Within PBE, low-temperature argyrodite SnAg8Se6 is found to have a longest Se bond length in the first coordination shell of 2.926 Å.

Ge4SSe2Te (space group Pm) (+1% uniaxial strain along [010]) was studied in rev-vdW-DF2, where its longest Se bond length in the first coordination shell equals 2.629 Å and its ⟨ε⊥⟩ equals -0.398 %.

W2S3Se (space group Pmm2) (ε_[001] = +1%, uniaxial) was studied in PBE+D3(BJ), where its longest Se bond length in the first coordination shell equals 2.536 Å and its ⟨ε⊥⟩ equals -0.169 %.

Within PBEsol, Fe2SeTe (space group Pmmn) (ε_[001] = -1.6%, uniaxial) is found to have a longest Se bond length in the first coordination shell of 2.504 Å and a ⟨ε⊥⟩ of 0.385 %.

PtSn2S3Se3 (space group Cm) (+0.8% (001) biaxial strain) was studied in r2SCAN+rVV10, where its longest Se bond length in the first coordination shell equals 2.699 Å and its out-of-plane strain normal to (001) equals -1.012 %.

NbLuSe6 (space group Pm) (P = 2 GPa) was studied in PBE+D3(BJ), where its longest Se bond length in the first coordination shell equals 2.846 Å and its (V − V0)/V0 equals -3.969 %.

Within PBE, Ge6SSe2Te3 (space group C2/m) (P = 3 GPa) is found to have a longest Se bond length in the first coordination shell of 2.804 Å and a (V − V0)/V0 of -4.919 %.

SnHf2Se6 (space group Immm) (P = 4 GPa) was studied in PBE, where its longest Se bond length in the first coordination shell equals 3.062 Å and its (V − V0)/V0 equals -5.404 %.

In6Se7 (space group P21/m) (P = 1.5 GPa) was studied in PBEsol, where its longest Se bond length in the first coordination shell equals 3.063 Å and its (V − V0)/V0 equals -3.333 %.

Within PBE+D3(BJ), HfSSe (space group P2/m) (-1.5% biaxial strain in the (100) plane) is found to have a longest Se bond length in the first coordination shell of 2.649 Å and an out-of-plane strain normal to (100) of 0.536 %.

Within PBE, Mg6SnZnSe8 (space group C2/m) (-3% biaxial strain in the (001) plane) is found to have a longest Se bond length in the first coordination shell of 2.885 Å and an out-of-plane strain normal to (001) of 2.060 %.

Mo4Se4TeS3 (space group Cm) (ε_[100] = +3%, uniaxial) was studied in PBE+D3(BJ), where its longest Se bond length in the first coordination shell equals 2.526 Å and its ⟨ε⊥⟩ equals -0.250 %.